Within r2SCAN, rubidium silver iodide (Rb₃AgI₂) (space group Immm, orthorhombic) is found to have a m_h* (harmonic average over directions) of 1.865 m0.